| compound | symmetry | theory | surface energy of the most stable facet and termination [J/m2] | work function ϕ of the energetically favoured termination of the easiest-to-form crystal face [eV] |
|---|---|---|---|---|
| B2 thorium monoselenide | - | r2SCAN meta-GGA | 0.68 | 3.03 |
| LaIr2P | P6222, no. 180 | r2SCAN meta-GGA | 1.46 | 2.31 |
| Sc3ZnO | Pm-3m, no. 221 | r2SCAN meta-GGA | 1.31 | 3.07 |
| Y4GaS3 | I4/mmm | r2SCAN meta-GGA | 0.76 | 3.04 |
| CaY2S3 | I4/mmm, no. 139 | r2SCAN meta-GGA | 0.48 | 1.97 |
| RaPd2Ga2 | C2/c, no. 15 | r2SCAN meta-GGA | 0.31 | 2.08 |
| CsLi3Pt6 | P-62m, no. 189 | r2SCAN meta-GGA | 0.19 | 2.07 |
| SrScSn | I4/mmm, no. 139 | r2SCAN meta-GGA | 0.40 | 2.48 |